- fluorinated monoclinic HfO2(-111) surface (18.3 F/nm²), surface F atom (bonded to Hf, and to Hf of the adsorbate; 0.5 Å below the adsorbate-free surface's top heavy atom; one of 3 alike) beside reacted HfI4 (split into HfI3 (on F) and I (on Hf)), θ = 0.76 nm⁻²: HSE06 ΔSCF on r2SCAN+rVV10 geometries (remark: its lab check passed, but had no case like this; the surface is metastable, as it has a lower form; other products may be lower) core-level F 1s binding energy (from the vacuum level of the adsorbate-free surface, calibrated to one measured line) 691.94 eV
- aqueous oxidation of the Si-Si bond of Si(OSiH3)2(SiH3)-SiH3 (a cluster model of silicon under its native oxide) by HO2⁻, stepwise oxidative pathway, 1 M etchant, 3 added explicit waters: r2SCAN-D4/SMD//B3LYP-D4 (remark: this method missed its lab check) Gibbs energy of the reactant complex relative to the separated reactants (25 °C) 18.2 kJ/mol, Gibbs energy of the intermediate relative to the separated reactants (adduct, 25 °C) -10.3 kJ/mol, Gibbs energy of the second transition state relative to the separated reactants (Si-O forms, Si-Si breaks and O-O breaks, 25 °C) -18.8 kJ/mol, Gibbs energy of the product complex relative to the separated reactants (25 °C) -548.9 kJ/mol
- polar orthorhombic (Pca21) HfO2 with Sr on 6.25% of the cation sites and compensating vacancies on 3.12% of the O sites, with the dopants filling adjacent cation planes in turn, normal to the polar phase's b axis, stress-free, Hf30Sr2O62 cell, uniform polarization reversal with the polar and spacer layers swapping roles: HSE06 on r2SCAN+rVV10 geometries (remark: not checked against measurements) switching barrier 89.8 meV per formula unit
- initially bare Cu(100), after adsorbing 11.8 I per nm², reaction HI(g) → I(surface) + 1/2 H2(g), 1.01 nm² cell: rev-vdW-DF2//r2SCAN+rVV10 (remark: r2SCAN+rVV10 missed its lab check; a rebuilt layer, which a real surface needn't reach) mean reaction energy (from zero up to this coverage) -1.06 eV
- amorphous InGaZnO_x (In/Ga/Zn molar ratio 3/1/2), Zn atom (neighbours O at 1.85, 1.89 and 1.96 Å; nearest metal Zn at 2.98 Å; 2.19 Å from the defect) at an O vacancy (charge +2; the missing O was bonded to 1 In and 2 Zn; nearest metals Zn at 2.2 Å, In at 2.6 Å, Zn at 2.9 Å, Zn at 3.2 Å and In at 3.2 Å): DFT-r2SCAN (remark: not checked against measurements; a learned potential made the glass; without the cell's charged background, about 0.2 eV higher per unit of positive charge; with the core hole its sign may differ) initial-state Zn 1s binding-energy shift (relative to its element's mean in the defect-free film) 0.94 eV, initial-state Zn 1s binding-energy shift (relative to the same atom without the defect) 1.41 eV
- electron-attachment-induced fragmentation of vapor-phase C2F2 into C2F⁻ and neutral F, parent molecule: difluoroacetylene: r2SCAN-D4//ωB97X-D3(BJ) (remark: not checked against measurements) thermochemical threshold energy at 0 K 2.22 eV
- the reactant complex of the gas-phase oxidative addition Ir(acac)(CO) + CH3CH2I → Ir(C2H5)(acac)I(CO), singlet; acac: acetylacetonate: ωB97M-V//ωB97X-D3(BJ) (remark: not checked against measurements) enthalpy at 298 K relative to the separated reactants -145.8 kJ/mol
- amorphous InGaZnO4, Ga atom (neighbours O at 1.80, 1.86, 1.86 and 1.92 Å; nearest metal Ga at 2.72 Å; 2.75 Å from the defect) at an O vacancy (charge +2; the missing O was bonded to 2 Ga and 1 Zn; nearest metals Ga at 1.6 Å, Zn at 1.9 Å, Zn at 2.5 Å, Ga at 2.8 Å and Zn at 3.1 Å): r2SCAN ΔSCF (remark: not checked against measurements; a learned potential made the glass; includes a lasting rearrangement of the glass; without the cell's charged background, about 0.2 eV higher per unit of positive charge) core-level Ga 2p binding-energy shift (relative to its element's mean in the defect-free film) 0.24 eV
- cubic BP, Ge(B) center: DFT-r2SCAN Bader charge of the Ge atom (defect charge +1) 0.74 e
- bare Ag(111) substrate, ordered monolayer of the thiol C4H10S (R-SH → RS* + ½ H2, R = butyl), surface density 5.56 molecules per nm², 2 in each cell: optB88-vdW on rev-vdW-DF2 geometries (remark: not checked against measurements; noisy by about 0.05 eV) work function of the uncoated surface 4.79 eV
- dehydrated amorphous SiO2 with 1.4 free OH groups per nm² and strained, exposed Si atoms, reaction HfCp(NMe2)3 → Hf(C5H5)(NMe2)2* + NMe2* (opening one of the surface's Si-O bonds; HfCp(NMe2)3 = (cyclopentadienyl)tris(dimethylamido)hafnium), 1.45 nm² surface unit cell: optB88-vdW//r2SCAN+rVV10 (remark: r2SCAN+rVV10 missed its lab check on barriers; a lower path may exist; an unconfirmed saddle; one patch of a glass that a learned potential made; the adsorbed molecule has a nearly broken bond; the slab has a lower form) activation barrier (from the adsorbed state) 1.21 eV
- adsorbate-free W(110), C atom (bonded to 3 H and C; one of 3 alike) of intact adsorbed (2,4-dimethylpentadienyl)(ethylcyclopentadienyl)ruthenium, θ = 0.88 nm⁻²: RPBE ΔSCF on r2SCAN+rVV10 geometries (remark: its lab check passed, but had no case like this; partly dissociated, with a bond stretched by over 18%) core-level C 1s binding energy (from the Fermi level, calibrated to one measured line) 285.03 eV
- Si–Si oxidation in Si(OH)2F–SiH3 (Si cluster model) by CH3COOOH(aq), stepwise oxidative pathway, 1 M etchant, 3 added explicit waters: r2SCAN-D4/SMD//B3LYP-D4 (remark: this method missed its lab check) Gibbs energy of the reactant complex relative to the separated reactants (25 °C) 9.9 kJ/mol, Gibbs energy of the first transition state relative to the separated reactants (Si-O forms and 2 H transfers, 25 °C) 36.1 kJ/mol, Gibbs energy of the intermediate relative to the separated reactants (adduct, 25 °C) 30.1 kJ/mol, Gibbs energy of the second transition state relative to the separated reactants (Si-O forms, Si-Si breaks, O-O breaks and H transfer, 25 °C) 18.1 kJ/mol, Gibbs energy of the product complex relative to the separated reactants (25 °C) -530.0 kJ/mol
- otherwise bare Si0.75Ge0.25(001)-2×1 surface, biaxially strained by −1.0% to match the in-plane lattice of Si, reaction H* + H* → H2(g) (recombinative desorption) at the two atoms of one dimer (Si-H and Si-H), surface cell area 2.36 nm²: transition-state theory on rev-vdW-DF2//r2SCAN+rVV10 (remark: r2SCAN+rVV10 missed its lab check on barriers; one random arrangement of the alloy) log10 of the rate constant of crossing the barrier in s⁻¹ (400 °C) -3.2, log10 of the rate constant of crossing the barrier in s⁻¹ (600 °C) 0.7, log10 of the rate constant of crossing the barrier in s⁻¹ (800 °C) 3.1, log10 of the rate constant of crossing the barrier in s⁻¹ (1000 °C) 4.7
- gaseous RhMe(CO)2⁺, doublet, cation of: dicarbonyl(methyl)rhodium: ωB97X-D3(BJ) zero-point energy 1.436 eV
- BH2 adsorbed on Ru(0001) precovered with 11.8 F per nm², 1.02 nm² cell: rev-vdW-DF2 net Bader charge on the adsorbate 0.10 e, work function change on adsorption 0.17 eV, highest harmonic wavenumber of the adsorbate 2580 cm-1
- gas-phase reaction Ta(O)Me3 → Ta(O)Me2 + Me: a collision-limit estimate on ωB97M(2)//PBE0-D3(BJ) (remark: not checked against measurements) log10 of an upper bound on the high-pressure rate constant in s⁻¹ (200 °C) -19.5, log10 of an upper bound on the high-pressure rate constant in s⁻¹ (300 °C) -12.9, log10 of an upper bound on the high-pressure rate constant in s⁻¹ (400 °C) -8.2
- a-Si3N4 with 4.3 NH2/nm² and 4.3 NH/nm², reaction RuO4 → RuO4* (in which the surface's Si-N bond parts) at a full inhibitor layer of methanesulfonic acid (bound by MeSO3H + NH2* → CH3SO3* + NH3; 3.4 per nm²), 1.16 nm² periodic slab, gas held at 10 Pa: transition-state theory on rev-vdW-DF2//r2SCAN+rVV10 (remark: not checked against measurements; a structure isn't fully relaxed; from a constrained structure, not a true saddle; its edge-sharing tetrahedra may be unusually reactive; its electronic state is in doubt; one patch of a glass that a learned potential made; other bonds change too; the final products' energy is unknown; the slab has a lower form; with estimated vibrations) log10 of the net rate per site in s⁻¹, ignoring competing reactions (150 °C) -62.6, log10 of the net rate per site in s⁻¹, ignoring competing reactions (250 °C) -50.5, log10 of the net rate per site in s⁻¹, ignoring competing reactions (350 °C) -42.2
- alpha-GaN, B(Ga)–F(N) complex, charge +2, Cs symmetry, local vibrational mode: the 4th highest of 9: DFT-r2SCAN (remark: may lie within the host's longitudinal optical band) isotope shift of the harmonic wavenumber (¹⁰B in place of ¹¹B at the defect's B) 22.2 cm-1
- Si(100)-(2×1) with Cl-Si-Si-Cl surface dimers (one Cl per dimer atom), AsH3 adsorbed, 1.18 nm² periodic slab, gas held at 10 Pa: transition-state theory on r2SCAN+rVV10 (remark: not checked against measurements) log10 of the equilibrium fractional coverage by the intact molecule, ignoring reactions (250 °C) -9.0
- SiH3(NC4H8)⁺ → H⁺ + SiH2(NC4H8) in the gas phase, ligand: pyrrolidino: ωB97M-V//ωB97X-D3(BJ) (remark: not checked against measurements) dissociation energy at 0 K 9.48 eV
- SiH2(NMe2)2 adsorbed on Ir(111), with a quarter layer of O in fcc hollows (2×2), coverage 0.98 × 10¹⁴ cm⁻², molecular state: vdW-DF2 (remark: at best metastable, as a reacted form is lower in r2SCAN+rVV10) shortest bond from adsorbate H to surface Ir 1.77 Å
- clean (001) surface of C54-TiSi2, reaction Mo(cht)(CO)3 → C10H7MoO3* + H* (by C-H scission; Mo(cht)(CO)3 = tricarbonyl(cycloheptatriene)molybdenum), 1.57 nm² surface unit cell: optB88-vdW//r2SCAN+rVV10 (remark: not checked against measurements; other bonds change too; the slab has a lower form) reaction energy (from the separated reactants to the adsorbed products) -2.11 eV
- 2H-S2W, Ag(W) center, best-case growth conditions for incorporation, μ_Ag = -0.12 eV and μ_W = -2.59 eV with the elemental standard states as zero: r2SCAN+rVV10 with HSE06 band edges (remark: not checked against measurements) formation energy with Fermi level at valence band top (charge +1) 4.06 eV, formation energy with Fermi level at valence band top (charge 0) 4.20 eV, formation energy with Fermi level at valence band top (charge -1) 4.75 eV, formation energy with Fermi level in mid gap 3.96 eV